{"compound": "PrRhIn", "space_group": "P-62m", "method": "r2SCAN", "temperature coefficient of resistance (TCR) at 300 K [% per K]": 0.34, "ρ(77 K) [μΩ-cm]": 15, "8 nm wire resistivity at 300 K along the best of three axes [μΩ-cm]": 56, "electronic mean free path λ at T = 300 K weighted by contribution to the current [nm]": 2.9, "transport relaxation time τtr (Drude model, 300 K) [fs]": 6.0, "Wiedemann–Franz electronic thermal conductivity at 300 K [W m-1 K-1]": 10}
{"compound": "hexagonal YPtSn", "space_group": "P6̄2m", "method": "r2SCAN", "temperature coefficient of resistance (TCR) at 300 K [% per K]": 0.35, "ρ(77 K) [μΩ-cm]": 5.9, "8 nm wire resistivity at 300 K along the best of three axes [μΩ-cm]": 28, "electronic mean free path λ at T = 300 K weighted by contribution to the current [nm]": 12, "transport relaxation time τtr (Drude model, 300 K) [fs]": 19, "Wiedemann–Franz electronic thermal conductivity at 300 K [W m-1 K-1]": 25}
{"compound": "tetragonal LaZn₂Al₂", "space_group": "I4/mmm", "method": "r2SCAN", "temperature coefficient of resistance (TCR) at 300 K [% per K]": 0.37, "ρ(77 K) [μΩ-cm]": 2.1, "8 nm wire resistivity at 300 K along the best of three axes [μΩ-cm]": 33, "electronic mean free path λ at T = 300 K weighted by contribution to the current [nm]": 13, "transport relaxation time τtr (Drude model, 300 K) [fs]": 15, "Wiedemann–Franz electronic thermal conductivity at 300 K [W m-1 K-1]": 53}
{"compound": "Rh6SnSb", "space_group": "Fm-3m", "method": "PBEsol with spin–orbit coupling", "temperature coefficient of resistance (TCR) at 300 K [% per K]": 0.36, "ρ(77 K) [μΩ-cm]": 5.1, "8 nm wire resistivity at 300 K along the best of three axes [μΩ-cm]": 50, "electronic mean free path λ at T = 300 K weighted by contribution to the current [nm]": 4.2, "transport relaxation time τtr (Drude model, 300 K) [fs]": 10, "Wiedemann–Franz electronic thermal conductivity at 300 K [W m-1 K-1]": 22}